formula & space group & theory & result \\
\hline
SnCa2Ge & Amm2, no. 38 & PET-OMat-S (machine-learned potential) & lowest optical phonon at the zone centre (negative if imaginary) 58.05 cm⁻¹ \\
PtIrSi2 & Pmc2_1, no. 26 & PET-OMAD-S (machine-learned potential) & lowest optical phonon at the zone centre (negative if imaginary) 55.65 cm⁻¹ \\
AlPdTiAs & Pmn2_1, no. 31 & PET-OMat-S (machine-learned potential) & lowest optical phonon at the zone centre (negative if imaginary) 79.13 cm⁻¹ \\
GeBiSbTe4 & R3m, no. 160 & DFT-LDA & lowest optical phonon at the zone centre (negative if imaginary) 44.17 cm⁻¹ \\
Si9C & Imm2, no. 44 & Tersoff (force field) & lowest optical phonon at the zone centre (negative if imaginary) 131.8 cm⁻¹ \\
Zn2CdSSe2 & Cm, no. 8 & DFT-LDA & lowest optical phonon at the zone centre (negative if imaginary) 52.99 cm⁻¹ \\
Ga3InAl2Sb6 & Cm, no. 8 & PET-MAD-S 1.6+D3(BJ) (machine-learned potential) & lowest optical phonon at the zone centre (negative if imaginary) 39.79 cm⁻¹ \\
AgLi4Cl5 & I4/mmm, no. 139 & GGA-PBE & lowest optical phonon at the zone centre (negative if imaginary) 29.41 cm⁻¹ \\
NiFeGeSi & P2_1, no. 4 & SevenNet-0 (machine-learned potential) & lowest optical phonon at the zone centre (negative if imaginary) 97.24 cm⁻¹ \\
ZnMgSe2 & P3m1, no. 156 & GGA-PBEsol & lowest optical phonon at the zone centre (negative if imaginary) 50.08 cm⁻¹; mean electronic relative permittivity 5.978 \\
PtS2 & P-3m1 & PET-OMat-S+D3(BJ) (machine-learned potential) & lowest optical phonon at the zone centre (negative if imaginary) 290.8 cm⁻¹ \\
Al4CuRh & I422, no. 97 & PET-MAD-S 1.6 (machine-learned potential) & lowest optical phonon at the zone centre (negative if imaginary) 140.1 cm⁻¹ \\